First-principles data

| crystal | space group | theory | result |
|---|---|---|---|
| MgCdZn2O4 | I4/mmm, tetragonal | DFT (PBE) | Hill-averaged shear modulus G_H 67.51 GPa; aggregate Young's modulus Y (VRH) 174.4 GPa; maximum zone-centre phonon frequency ω_max of the modelled cell 525.3 cm⁻¹ |
| MgZnAl4O8 | F-43m | MACE-MPA-0+D3(BJ) (machine-learned potential) | Hill-averaged shear modulus G_H 101.4 GPa; aggregate Young's modulus Y (VRH) 260.9 GPa; maximum zone-centre phonon frequency ω_max of the modelled cell 745.5 cm⁻¹; mixing enthalpy with respect to Fd-3m ZnAl2O4 and Fd-3m MgAl2O4 -3.363 meV per atom; ν_H 0.287; polycrystalline longitudinal sound velocity 9.156 km/s |